formula & symmetry & method & mean distance from the Sn site to its 8 nearest neighbours [Å] \\
\hline
ordered PdNiSn0.5Si1.5 & #6 & DFT (PBE) & 2.730 \\
SnP2 (tin phosphide) & #11 & PBE+D3(BJ) & 3.063 \\